Calculated properties

r²SCAN run on orthorhombic Ca2AuN (space group Cmcm), (021) surface plane, CaAu termination above N finished: tensile surface stress averaged over directions = 0.6 N/m
r2SCAN with HSE06 band edges run on chalcopyrite BeSiN2 (space group I-42d), Si on N's site, in the growth that favours it most finished: formation energy with Fermi level at valence band top (charge +3) = 0.59 eV, formation energy with Fermi level at valence band top (charge +2) = 2.20 eV, formation energy with Fermi level at valence band top (charge +1) = 4.29 eV, formation energy with Fermi level at valence band top (charge 0) = 7.08 eV, formation energy with Fermi level at valence band top (charge -1) = 10.88 eV